At the DFT (r2SCAN) level, F replacing O neighboring C replacing O in ordered Hf0.5Zr0.5O2 (No. 7) (orthorhombic (polar), alternately stacked (001) planes of Hf and Zr, defect charge -1, first site: O–Hf 2.12–2.24 Å (×2) and O–Zr 2.15–2.26 Å (×2), second site: O–Zr 2.03–2.16 Å (×2) and O–Hf 2.13 Å (×1)) (remark: such values missed their lab check, which had only other elements) shows a Zr 3d XPS binding energy shift from the pristine host (initial-state approximation, one atom 1.8 Å away from the defect center) of -0.98 eV, a Zr 3d XPS binding energy shift from the pristine host (initial-state approximation, one atom 2.7 Å away from the defect center) of -0.85 eV and a Zr 3d XPS binding energy shift from the pristine host (initial-state approximation, one atom 3.3 Å away from the defect center) of 0.12 eV.
At the DFT (r2SCAN) level, Be replacing Zr in baddeleyite (ZrO2) (charge state -2) (remark: such values missed their lab check, which had only other elements) shows a mean initial-state Zr 3d binding energy shift of 2 atoms at 3.9 Å from the defect centre, relative to the pristine crystal of -0.49 eV.